Computed values

Crystal & Symmetry & Case & Theory & Remark & Result \\
\hline
(2×1) Ge(100) with one hydrogen atom chemisorbed on each atom of the surface dimers & - & etch step (*Ge)2(*GeH)Ge(NH2) + HCl(g) → (*Ge)2GeCl(NH2) + *GeH2 (HCl breaking the Ge-Ge dimer bond), 1.28 nm² cell & r²SCAN+rVV10 & - & length of the newly formed Ge–Cl bond in the product 2.21 angstrom; length of the newly formed Ge–H bond in the product 1.52 angstrom \\
ZnO & P63mc & wurtzite structure, under a constant hydrostatic pressure of 8 GPa, in shear on (0001) along [1-100], other stresses relaxed, stress and strain counted from the hydrostatic state & PBEsol & not checked against measurements & ideal shear strength (ISS) taken as the first peak in true stress 5.91 GPa; engineering shear strain γm corresponding to the stress maximum 31.5 % \\